Formula & Space group & Case & Functional & Remark & Result \\
\hline
monoclinic ZrO2 & - & N_i defect, charge -1, on the O site with 3 Zr at 2.05 to 2.16 Å, atom: Zr with 1 N at 2.11 Å and 7 O at 2.12 to 2.32 Å, 2.1 Å from the defect & PBEsol ΔSCF on r²SCAN geometries & such values missed their lab check, which had only other elements & Zr 3d binding energy shift with respect to the pristine bulk -0.52 eV \\
ordered Hf0.5Zr0.5O2 & Pc & H_i defect, polar orthorhombic phase, Hf and Zr in alternate (001) planes, charge +1, atom: Zr with 7 O at 2.02 to 2.32 Å, 4.3 Å from the defect & HSE06 ΔSCF on r²SCAN geometries & such values missed their lab check, which had only other elements & Zr 3d binding energy shift with respect to the pristine bulk 0.18 eV \\
orthorhombic Hf0.5Zr0.5O2(100)/amorphous SiO2 stack & - & Zr atom (bonded to 7 O at 1.99 to 2.60 Å; 2.4 Å from the defect's centre; 3.9 Å into the orthorhombic Hf0.5Zr0.5O2 from the interface) at an O vacancy (charge +2; 1.8 Å into the orthorhombic Hf0.5Zr0.5O2 from the interface) in a stack & r²SCAN ΔSCF on HSE06 geometries & atoms' shifts narrowly missed their lab check; one small model of the interface; the alloy is an ordered stand-in & Zr 3d core-level shift (CLS) referenced to the same atom in the defect-free cell 0.24 eV \\